{"compound": "the gas-phase reaction Mo(C6H6)(CO)3 → Mo(CO)3 + C6H6", "method": "CCSD(T)//PBE0-D3(BJ)", "remark": "not checked against measurements", "bond dissociation enthalpy at 298 K [kJ/mol]": 277.7}